First-principles data

| Formula | Symmetry | Case | Theory | Minimum Au–N interatomic distance in charge state +4 [angstrom] | Minimum Au–N interatomic distance in charge state +3 [angstrom] | Minimum Au–N interatomic distance in charge state +1 [angstrom] | Minimum Au–N interatomic distance in charge state -1 [angstrom] | Minimum Au–N interatomic distance in charge state -2 [angstrom] | Minimum Au–Al interatomic distance in charge state -3 [angstrom] |
|---|---|---|---|---|---|---|---|---|---|
| ordered Sc0.125Al0.875N | Cm, no. 8 | Au interstitial defect, chemically ordered alloy | DD-RSH-CAM | 2.12 | 2.12 | 1.96 | 2.14 | 2.14 | 2.19 |